Compound & Symmetry & System & Method & Remark & Calculated band gap [eV] & experiment \\
\hline
Sn$_2$CaSrTeS$_3$ & Pm & - & r²SCAN & doubtful: the cells may differ in a second way, such as a distortion that only some of them made, so their differences needn't come from the stated change & 1.21 & - \\
SiBr3 & R-3 & at 2 GPa & r2SCANh & - & 5.22 & - \\
Cd5S3SeTe & R3m & - & LDA & - & 0.00 & - \\
ZrIn$_2$F$_6$ & C2/m & - & AM05 & - & 2.89 & - \\
HfO2 & Pbcn & - & r²SCAN & - & 5.29 & HfO2 (phase not stated): band gap = 6.0 eV (gate oxide) \\
Pb2AlTaO6 & Fm-3m & -1% biaxial strain in the (001) plane & GGA-PBEsol & - & 2.52 & - \\
Au3Br3Cs3KRb2 & Cm & fixed Cs3KRb2Au3Cl3 cell & CAM-B3LYP & - & 5.88 & - \\
β-GaS & P63/mmc & +2.25% uniaxial strain along [0001] & HSE06+D3(BJ) & - & 2.59 & unstrained GaS (P63/mmc): band gap = 2.5 eV \\
Cu2GeSSe2 & Cmc21 & - & HSE06 & - & 1.12 & - \\
CuAu-ordered CuInS2 & P-4m2 & - & HISS & - & 1.82 & CuInS2 (I-42d): band gap = 1.53 eV (bulk) \\
AuBa$_2$ & P$\bar{3}$m1 & +1.5% shear deformation between [11$\bar{2}$0] and [0001] & HSE06 & - & 0.00 & - \\
Al$_2$NaS$_3$I & Cm & - & mBEEF & doubtful: the cell may not be fully relaxed & 3.22 & - \\